DFT results

When InTl2NaBr4 [P2/m] is calculated with DD-r²SCANH, the calculated lowest direct band-gap energy E_dir is 2.829 eV.

When ThNa2P2 [P-3m1] (uniaxial [0001] strain of +4.5%, laterally clamped) is calculated with HSE, the calculated lowest direct band-gap energy E_dir is 2.220 eV.

We ran SCAN0 on AuBS2 [P21] (on the lattice of AgBS2) and found that its calculated lowest direct band-gap energy E_dir is 2.403 eV.

We ran HSE on Cs2K2Mg4SbP3 [I4mm] (on the lattice of Cs2K2Mg4SbAs3) and found that its calculated lowest direct band-gap energy E_dir is 1.786 eV.

When Cu2ZnSnS3Se [P1] is calculated with r²SCAN, the calculated lowest direct band-gap energy E_dir is 0.373 eV.

We ran mBJ on half-Heusler RhScTe and found that its calculated lowest direct band-gap energy E_dir is 1.056 eV.

We ran GGA-PBEsol on RbKPtC2 [P3m1] and found that its calculated lowest direct band-gap energy E_dir is 0.995 eV.

When SnSi2 [C2/m] is calculated with HSE, the calculated lowest direct band-gap energy E_dir is 1.198 eV.

We ran HSE on ZrHf2GeO8 [I-42m] and found that its calculated lowest direct band-gap energy E_dir is 6.112 eV.

When θ-Al2O3 [C2/m] (at 3 GPa) is calculated with DD-r²SCANH, the calculated lowest direct band-gap energy E_dir is 8.927 eV. When Al2O3 (hR10, R-3c) at ambient pressure is measured, the band gap is 8.7 eV (ceramic, >99% purity).

When Cs2SeF2Cl4 [I4/mmm] is calculated with DD-RSH-CAM, the calculated lowest direct band-gap energy E_dir is 5.209 eV.

We ran r²SCAN on CaCu2GeTe4 [I-42m] (under biaxial strain of -2.4% in the (100) plane, other dimensions fixed) and found that its calculated lowest direct band-gap energy E_dir is 1.125 eV.